{"formula": "Rb3CuO2 (rubidium copper oxide)", "sg": "P41212", "xc": "r2SCAN+U", "modulus of elasticity in shear [GPa]": 11, "Young's modulus (Y) [GPa]": 28}
{"formula": "Pb3Ta4O13 (lead tantalum oxide)", "sg": "R3m", "case": "(10-11) surface", "xc": "r2SCAN", "specific surface energy [J/m^2]": 0.96}
{"formula": "intermetallic NiIr3", "sg": "Pm-3m", "xc": "r2SCAN", "bulk modulus [GPa]": 321}
{"formula": "intermetallic Fe8Sn", "sg": "R-3", "case": "(3-2-12) surface", "xc": "r2SCAN", "specific surface energy [J/m^2]": 2.22}
{"formula": "Li5Si2B12", "sg": "C2", "xc": "r2SCAN", "V/N [Å3/atom]": 10.3}
{"formula": "Zn2Si2As3P", "sg": "C2", "xc": "r2SCAN", "phononic thermal conductivity κ_ph parallel to the crystallographic a axis at 300 K from the BTE at the r2SCAN level [W/m·K]": 19.95, "lattice contribution to the thermal conductivity along b at 300 K (Boltzmann transport, r2SCAN meta-GGA) [W/m·K]": 20.56, "lattice thermal conductivity along the c axis at 300 K (BTE, r2SCAN) [W/m·K]": 21.06, "phonon MFP at 50% of cumulative κ_L at 300 K from the Boltzmann transport equation with r2SCAN [nm]": 315.5, "r2SCAN-BTE orientationally averaged lattice thermal conductivity at 300 K in the isotopically pure limit [W/m·K]": 21.48, "four-phonon contribution to the total scattering rate of heat-carrying phonons at 300 K (BTE, r2SCAN) [%]": 7.4}
{"formula": "Rb3C6F2", "sg": "R-3m", "xc": "r2SCAN", "modulus of elasticity in shear [GPa]": 37, "Young's modulus (Y) [GPa]": 94}
{"formula": "ZnAs2Cl2", "sg": "R-3m", "xc": "HSE06+D3", "V/N [Å3/atom]": 22.4}
{"formula": "Sc4GeAs3", "sg": "Cmmm", "xc": "r2SCAN", "magnetization M [μB per atom]": 0.00}
{"formula": "W2MoB6 (tungsten molybdenum boride)", "sg": "Cmcm", "case": "(100) surface", "xc": "r2SCAN", "specific surface energy [J/m^2]": 3.44}
{"formula": "Al2O3 (aluminum oxide)", "sg": "Cm", "xc": "HSE06", "computed E_gap [eV]": 5.46, "experiment": "Al2O3 (phase not stated): band gap = 8.7 eV (approximate value)"}
{"formula": "AlTa4S8 (aluminum tantalum sulfide)", "sg": "F-43m", "xc": "r2SCAN, with independent particles", "extinction coefficient k of the film at 193 nm": 1.90, "film refractive index at 193 nm": 2.99, "thickness giving an optical density (OD) of 3 at a wavelength of 193 nm [nm]": 53}